optB88-vdW//r²SCAN+rVV10 run on bare W(110), tris(dimethylamino)silane adsorbed on a full inhibitor layer of (dimethylamino)trimethylsilane (bound by SiMe3(NMe2) → SiC5H14N* + ½ H2; 2.0 per nm²), 1.48 nm² cell (remark: not checked against measurements) finished: adsorption energy for molecular (undissociated) adsorption, negative if favorable = -0.86 eV
rev-vdW-DF2//r²SCAN+rVV10 run on pristine TiN(100), bis(cyclopentadienyl)ruthenium adsorbed on a full inhibitor layer of ethanol (bound by EtOH → C2H5O* + ½ H2; 6.7 per nm²), less one molecule per cell,, cell footprint 1.78 nm² (remark: not checked against measurements; its electronic state is in doubt) finished: adsorption energy for molecular (undissociated) adsorption, negative if favorable = -0.61 eV
r²SCAN+rVV10 run on Mo (110), bare, MoOCl4 adsorbed on a full inhibitor layer of pyridine (bound by pyridine → C5H4N* + ½ H2; 4.6 per nm²), cell footprint 1.54 nm² (remark: not checked against measurements; the adsorbed precursor is ionized, so this holds only at about one per cell) finished: adsorption energy for molecular (undissociated) adsorption, negative if favorable = -2.85 eV
r²SCAN+rVV10 run on SiOCH, modeled as methylated amorphous SiO2 with 2.8 Si-CH3 and 1.4 OH per nm², pentakis(dimethylamido)tantalum adsorbed on a full inhibitor layer of acetic acid (bound by AcOH + OH* → C2H3O2* + H2O; 0.7 per nm²), cell footprint 1.45 nm² (remark: not checked against measurements; one patch of a glass that a learned potential made; the slab may have a lower form) finished: adsorption energy for molecular (undissociated) adsorption, negative if favorable = -0.64 eV
ωB97M-V//r²SCAN+rVV10 run on a-Si3N4 with 4.3 NH2/nm² and 4.3 NH/nm², pentakis(dimethylamido)tantalum adsorbed, cell footprint 1.16 nm² (remark: not checked against measurements; one patch of a glass that a learned potential made; the slab has a lower form) finished: adsorption energy for molecular (undissociated) adsorption, negative if favorable = -1.20 eV
optB88-vdW//r²SCAN+rVV10 run on Ru (0001), bare, bis(ethylcyclopentadienyl)ruthenium adsorbed on a full inhibitor layer of aniline (bound by aniline → C6H6N* + ½ H2; 1.9 per nm²), less one molecule per cell,, cell footprint 1.57 nm² (remark: not checked against measurements) finished: adsorption energy for molecular (undissociated) adsorption, negative if favorable = -1.64 eV
rev-vdW-DF2//r²SCAN+rVV10 run on OH-terminated amorphous HfO2 (6.7 OH nm⁻²), H2 adsorbed on a full inhibitor layer of aniline (bound by aniline + OH* → C6H6N* + H2O; 4.2 per nm²), cell footprint 1.19 nm² (remark: r2SCAN+rVV10 missed its lab check on layers' densities and losses; one patch of a glass that a learned potential made) finished: adsorption energy for molecular (undissociated) adsorption, negative if favorable = -0.01 eV
rev-vdW-DF2//r²SCAN+rVV10 run on OH-terminated amorphous Al2O3 (7.2 OH nm⁻²), MoCl5 adsorbed on a full inhibitor layer of aniline (bound by aniline + OH* → C6H6N* + H2O; 4.5 per nm²), less one molecule per cell,, cell footprint 1.11 nm² (remark: not checked against measurements; one patch of a glass that a learned potential made; the adsorbed precursor has a lower state, perhaps behind a barrier; the slab has a lower form) finished: adsorption energy for molecular (undissociated) adsorption, negative if favorable = -0.62 eV
optB88-vdW//r²SCAN+rVV10 run on Cu (100), bare, HfCl4 adsorbed on a full inhibitor layer of (dimethylamino)trimethylsilane (bound by SiMe3(NMe2) → SiC5H14N* + ½ H2; 2.0 per nm²), cell footprint 1.01 nm² (remark: not checked against measurements; it binds more strongly between the inhibitors) finished: adsorption energy for molecular (undissociated) adsorption, negative if favorable = -0.99 eV